## interstitial O atom in a TiN(001)/amorphous SiO2/TiN(001) structure with 1.7 O/nm² added, interface #2, 1.8 Å from the electrode's outermost atomic layer, 8.6×10¹³/cm²
r²SCAN results
remark: one site in one model; not checked against measurements
formation energy at the electrode's Fermi level (against O2 molecules): -4.30 eV

## C substituting for O in amorphous Al2O3 sandwiched between Ru(0001) electrodes, site coordinated to 2 Al and 1 Ru, 1.3 Å from the electrode's surface plane at interface 1, 10.5×10¹³ cm⁻²
r²SCAN results
remark: one site in one model; the defect moves or rebonds away from this site; not checked against measurements
formation energy at the electrode's Fermi level (against graphite and O2 molecules): 3.81 eV

## interstitial H in an amorphous Al2O3 stack with W(110) electrodes on both sides and 6.2 extra O per nm², interface 1, 8.6 Å from the electrode's outermost plane, within the amorphous Al2O3, 8.8×10¹³ per cm²
LAK results
remark: one site in one model; a lone defect's would differ; only one void was searched; not checked against measurements
formation energy at the electrode's Fermi level (against H2 molecules): -0.76 eV

## substitutional N on the O site in a Mo(110)/monoclinic HfO2(010)/Mo(110) stack with 5.6 excess O atoms per nm², site coordinated to 2 Hf and 1 Mo, 1.7 Å from the electrode's surface plane at interface 1, 9.4×10¹³ cm⁻²
HSE results
remark: one site in one model; not checked against measurements
formation energy at the electrode's Fermi level (against N2 molecules and O2 molecules): 3.01 eV

## C substituting for O in amorphous HfO2 sandwiched between Ru(0001) electrodes, site coordinated to 3 Hf and 1 Ru, 1.3 Å from the electrode's surface plane at interface 1, 10.5×10¹³ cm⁻²
GGA-PBEsol results
remark: one site in one model; the defect moves or rebonds away from this site; includes another atom's leaving its site; includes a wider rearrangement of the stack; not checked against measurements
formation energy at the electrode's Fermi level (against graphite and O2 molecules): 3.54 eV

## N vacancy in a TiN(001)/amorphous Al2O3/TiN(001) stack, in the electrode, 4.2 Å from interface 1, coordinated by 6 Ti, 8.6×10¹³ cm⁻²
GGA-PBEsol results
remark: one site in one model; not checked against measurements
formation energy at the electrode's Fermi level (against N2 molecules): 2.71 eV

## interstitial Cl in an amorphous SiO2 stack with Ru(0001) electrodes on both sides and 1.1 extra O per nm², interface #1, 1.9 Å from the electrode's outermost atomic layer, 10.5×10¹³/cm²
GGA-PBEsol results
remark: one site in one model; not checked against measurements
formation energy at the electrode's Fermi level (against Cl2 molecules): -2.75 eV

## an N vacancy in a stack of amorphous HfO2 between TiN(001) electrodes, in the electrode's outer plane at interface 1, at a site bonded to 5 Ti, 8.6×10¹³ per cm²
LAK results
remark: one site in one model; not checked against measurements
formation energy at the electrode's Fermi level (against N2 molecules): 2.84 eV

## an O vacancy in a stack of amorphous Al2O3 between Mo(110) electrodes with 6.2 more O per nm², 7.5 Å from the electrode's outer plane at interface 2, in the amorphous Al2O3, at a site bonded to 3 Al, 8.9×10¹³ per cm²
HSE results
remark: one site in one model; includes a wider rearrangement of the stack; a lone defect's would differ; not checked against measurements
formation energy at the electrode's Fermi level (against O2 molecules): 6.30 eV
scavenging energy to move this site's O into the electrode (negative if favourable) (between the electrode's inner atoms): 5.61 eV
energy to move this site's O to the nearer interface (negative if favourable): 2.40 eV

## Cl-for-N substitution in a monoclinic ZrO2(010) stack with TiN(001) electrodes on both sides and 5.5 extra O per nm², outermost electrode layer at interface 1, site coordinated by 5 Ti, 9.2×10¹³ cm⁻²
LAK results
remark: one site in one model; includes a wider rearrangement of the stack; not checked against measurements
formation energy at the electrode's Fermi level (against Cl2 molecules and N2 molecules): 1.49 eV

## Ti-for-Si substitution in the Mo(110)/a-SiO2/Mo(110) stack (excess O: 1.8 nm⁻²), 2.5 Å from the electrode surface plane at interface 1, coordinated by 4 O, 8.9×10¹³ cm⁻²
LAK results
remark: one site in one model; includes another atom's leaving its site; includes a wider rearrangement of the stack; not checked against measurements
formation energy at the electrode's Fermi level (against hcp Ti and Si): -1.67 eV

## substitutional N on the O site in the W(110)/m-HfO2(010)/W(110) metal–insulator–metal stack, site coordinated to 1 Hf and 2 W, 1.5 Å from the electrode's surface plane at interface 1, 9.4×10¹³ cm⁻²
GGA-PBEsol results
remark: one site in one model; the defect moves or rebonds away from this site; includes a wider rearrangement of the stack; not checked against measurements
formation energy at the electrode's Fermi level (against N2 molecules and O2 molecules): 1.79 eV